Calculated properties

Compound & Functional & Correlation energy U [eV] & Binding energy [eV] \\
\hline
three-coordinated O vacancy next to Ti and Sr dopants in HfO$_2$ (Δμ(O) = −4.5 eV) & VASP (HSE06 single points, Freysoldt) & 0.988 & 2.96 \\